First-principles data

compound, space group, case, method, result
Ag2As2SnS6, P-3, -, DFT-PBE, volume 24.5 Å³ per atom
AlGa5N3Sb3, "Pm, #6", +2% isotropic strain within the (010) plane, MACE-MPA-0 (machine-learned potential), "energy relative to the unstrained cell 2.634 meV/atom; mean in-plane stress, positive in tension 0.900 GPa"
ordered HfVSi1.5Ge0.5, "Pm, #6", +2.4% isotropic strain within the (001) plane, SCAN, density of states within about 0.2 eV of the Fermi level 0.542 states/eV per atom
FeLiP, "P4/nmm, #129", "uniaxial ε_[001] = +3%, ε⊥ = 0", rSCAN, density of states within about 0.2 eV of the Fermi level 0.487 states/eV per atom